Computed values

Compound; Symmetry; Case; Functional; Calculated VBM–CBM gap [eV]
AlB2P2Sb; P3m1, trigonal; cell parameters taken from GaB2P2Sb; HSE06; 1.0
Cd4HgSeTe4; R3m; -; HSE06; 0.8